{"formula": "InGaZnO4 in the amorphous state", "case": "O atom (bonded to 2 In, 1 Ga and 1 Zn; 2.58 Å from the defect) at an O vacancy (charge +2; the missing O was bonded to 1 In, 2 Ga and 1 Zn; nearest metals Ga at 2.3 Å, In at 2.4 Å, Ga at 2.5 Å, Ga at 2.8 Å and Zn at 2.9 Å)", "xc": "LAK on r2SCAN geometries", "remark": "such values missed their lab check; a learned potential made the glass", "¹⁷O quadrupole coupling C_Q (eQV_zz/h) [MHz]": 4.95}
{"formula": "HfF4(100) carrying one additional HfF4 formula unit", "case": "reaction Hf(acac)4* → Hf(acac)4(g) at the added Hf atom (originally bonded to 6 F), simulation cell with a 1.52 nm² cross-section parallel to the surface", "xc": "HSE06-D3(BJ)//r2SCAN+rVV10", "remark": "not checked against measurements; a state may be metastable; crowded by its periodic images", "energy required for desorption of the etch product [eV]": 2.97}
{"formula": "gaseous GaMe2(OSiMe3)", "case": "name: dimethyl(trimethylsiloxo)gallium", "xc": "ωB97M-V//ωB97X-D3(BJ)", "weight of the relaxed anion's excess-electron orbital outside the span of the occupied free-atom shells [%]": 10, "RMS orbital radius of the additional electron in the relaxed negative ion [Å]": 2.2}
{"formula": "NHBr + Br channel of gas-phase NHBr2 dissociation", "xc": "CCSD(T)//ωB97X-D3(BJ)", "remark": "not checked against measurements", "0 K bond dissociation energy [eV]": 1.62}
{"formula": "Si on the Ti sublattice at the (101) twin in C54 TiSi2", "case": "1.24 solutes/nm², a < b < c setting", "xc": "PBEsol + Landauer transport", "remark": "the same calculation in r2SCAN missed its lab check on pure metals' clean boundaries; may not be converged", "added area-specific resistance vs. the undoped boundary [fΩ m²]": 0.309, "specific resistance [fΩ m²]": 1.28, "mean electron reflection probability [%]": 45.1, "conductance per area from the Landauer formula [×10¹⁵ S/m²]": 0.3527}
{"formula": "bare W(110)", "case": "reaction Mo(CO)6 → Mo(CO)5* + CO* at a full inhibitor layer of pyridine (bound by pyridine → C5H4N* + ½ H2; 4.7 per nm²), less one molecule per cell,, 1.48 nm² cell, gas at 10 Pa", "xc": "transition-state theory on r2SCAN+rVV10", "remark": "not checked against measurements; from a constrained structure, not a true saddle; other bonds change too; the inhibitors move aside, over an unknown barrier; the top may be a constrained point on the way into the layer; with estimated vibrations", "activation energy for reaction out of the adsorbed state from the Arrhenius equation at 250 °C [eV]": 0.29, "log10 of the pre-exponential factor for the reaction from the adsorbed state in s⁻¹ at 250 °C": 10.0, "log10 of the forward rate constant from the adsorbed state (s⁻¹) at 250 °C": 7.2, "log10 of the reverse rate constant in s⁻¹ at 250 °C": -4.3, "log10 of the reactive sticking coefficient at 250 °C": -1.7}
{"formula": "gas-phase dissociation WCl5(NHMe2)⁻ → WCl4(NHMe2) + Cl⁻", "xc": "ωB97M-V//ωB97X-D3(BJ)", "remark": "not checked against measurements", "E_diss at 0 K [eV]": 2.37}
{"formula": "BI + Cl⁻ channel of DEA to gaseous BClI", "xc": "CCSD(T)//ωB97X-D3(BJ)", "remark": "not checked against measurements", "minimum energy thermochemically required for the reaction at 0 K [eV]": 0.03}
{"formula": "Lu-substituted polar orthorhombic ZrO2 with Lu on 12.5% of cation sites and 3.12% of the O sites vacant to compensate it", "case": "relaxed lattice parameters and positions (zero stress), one Zr28Lu4O62 SQS, no configurational averaging", "xc": "r2SCAN+rVV10", "effective coordination number of Lu": 6.6, "mean bond length of lutetium atoms [Å]": 2.237, "effective coordination number of Zr": 6.5, "mean bond length of zirconium atoms [Å]": 2.138, "effective coordination number of O": 3.4, "mean bond length of oxygen atoms [Å]": 2.148}
{"formula": "layered hexagonal (held flat) AlN with Mg on 25% of the cation sites and Ta on 12.5% of the cation sites", "case": "clamped to the wurtzite phase's (0001) plane at -2% biaxial strain, one quasi-random Al30Mg12Ta6N48 cell", "xc": "GGA-PBEsol", "remark": "not checked against measurements", "a-axis lattice constant [Å]": 3.162, "c-axis lattice parameter [Å]": 4.567}
{"formula": "elementary step Rh(CH2CHCH2)3* + H* → Rh(CH2CHCH2)2* + CH3CHCH2* on Al/Rh-terminated RhAl(110)", "xc": "rev-vdW-DF2", "remark": "this method puts whole depositions too far uphill", "ΔE_r (each adsorbed species calculated separately) [eV]": -2.32}
{"formula": "otherwise H-terminated Si(111)", "case": "reaction SiH2Cl2(g) → SiH2Cl* + Cl* (dissociative adsorption) at two neighbouring top atoms (bare Si and bare Si), cell cross-section 1.15 nm² parallel to the surface", "xc": "transition-state theory on r2SCAN+rVV10", "remark": "this method missed its lab check on barriers", "log rate (base 10, s⁻¹ per free site) with the gas at 1 Torr as the initial state, at 400 °C": 2.4, "log rate (base 10, s⁻¹ per free site) with the gas at 1 Torr as the initial state, at 600 °C": 2.2, "log rate (base 10, s⁻¹ per free site) with the gas at 1 Torr as the initial state, at 800 °C": 2.2, "log rate (base 10, s⁻¹ per free site) with the gas at 1 Torr as the initial state, at 1000 °C": 2.2, "log10(k/s⁻¹) from the adsorbed state at 400 °C": 10.9, "log10(k/s⁻¹) from the adsorbed state at 600 °C": 11.1}
{"formula": "uncovered (111) face of CoSi2 with a terminal silicon–cobalt–silicon trilayer", "case": "surface Co atom (bonded to H and 7 Si; 0.5 Å below the adsorbate-free surface's top heavy atom) beside reacted SiH3(NMe2) (split into C2H8NSi (on Co and Si) and H (on Co and Si)), adsorbed at a surface density of 0.91 × 10¹⁴ per cm²", "xc": "r2SCAN ΔSCF on r2SCAN+rVV10 geometries", "remark": "its lab check passed, but had no case like this; other products may be lower", "Co 2p3/2 core-level shift with respect to the substrate line [eV]": -0.09, "Co 2p3/2 XPS shift due to initial-state effects, measured from the substrate's own peak [eV]": 0.05, "final-state contribution to the Co 2p3/2 core-level shift relative to the substrate peak [eV]": -0.14}
{"formula": "PtSi", "sg": "Pnma", "case": "Ni on Pt's site", "xc": "LAK + defect scattering theory", "remark": "not checked against measurements; the crystal distorts easily, so it may depend on the cell; spin-orbit coupling would change it", "direction-averaged residual resistivity per atomic percent in the dilute limit [μΩ cm per at.%]": 4.55}
{"formula": "oxidation of Ge(SiH3)F2-H (a cluster analogue of SiGe) at its Ge-H bond by ethaneperoxoic acid in aqueous media", "case": "3 additional explicit water molecules, 1 M etchant, stepwise oxidation", "xc": "ωB97M-V/SMD//B3LYP-D4", "remark": "this method missed its lab check; in ωB97M-V/SMD it lies below a neighboring minimum, so is no barrier from that side", "activation free energy ΔG‡ from the isolated reactants to TS1 at 25 °C (H transfer with formation of the Ge-O bond) [kJ/mol]": 28.2}
{"formula": "aqueous oxidation of the Si-H bond of SiH(SiH3)2-H (a cluster model of silicon) by H2O2 with HCl", "case": "one-step oxidation by 1 molar preassociated etchant with 3 added explicit waters", "xc": "ωB97M-V/C-PCM//B3LYP-D4", "remark": "this method missed its lab check; probably too high, as this functional overestimates saddles with a long O-O bond", "ΔG‡(25 °C, largest rise from reactants or any earlier minimum) [kJ/mol]": 139.6, "per-bond log10 TST rate (rate in s⁻¹) for 1 M preassociated etchant at T = 25 °C": -11.7}